## Cu2STe (P4mm)
DFT (LDA) results
density of states within about 0.4 eV of the Fermi level: 0.545 states/eV per atom

## Zr2Sn2SSe7 (Cm), sheet, 1-layer slab
r2SCAN+rVV10 results
work function: 6.1 eV

## zircon-type CaCrO4 (110) surface, film thickness 10.4 Å
r2SCAN+rVV10 results
remark: doubtful
electron affinity: 5.2 eV

## CdZnSe2 (11-20) surface (P3m1), film thickness 6.2 Å
DFT-PBEsol results
mean distance to the nearest neighbour: 2.451 Å
distance between the film's outermost nuclei: 4.629 Å
shortest distance between two atoms: 2.373 Å

## MnHgSeTe (P3m1), (11-20) surface, 4.4 Å film
DFT (LDA) results
remark: not the ground state
largest spin moment on one atom: 4.734 μB

## SnSi3C4 (P-43m), Ga substituting for Sn, 1 in 8
PBE+D3(BJ) results
largest spin moment on one atom: 0.080 μB

## Ti2Sn2S7Te (Pm), neutral point defect S(Sn) (site 2 of 2), relative to the pure elements, supercell of 24 atoms
PBE+D3(BJ) results
formation energy: 2.5 eV

## Pt3Se5S (R3), sheet, 3 layers
PBE+D3(BJ) results
remark: doubtful
ionization potential: 4.9 eV

## wurtzite CdSe (P63mc), (10-10) surface, 18.7 Å film
MS2 results
electron affinity: 4.5 eV
experiment: CdSe (hexagonal, P63mc): electron affinity = 4.95 eV

## NbOBrI (C2), sheet, 1-layer slab
PBE+D3(BJ) results
mean distance to the nearest neighbour: 2.292 Å
height between the outermost atoms: 4.219 Å
lattice constant a: 3.883 Å
lattice constant b: 7.300 Å

## Ta2WMo2 (Cm), (010) surface, 9.1 Å film
RPBE results
theoretical band gap: 0.0 eV

## HfWO4 (010) surface (Pmmm), film thickness 3.4 Å
WC results
work function: 4.5 eV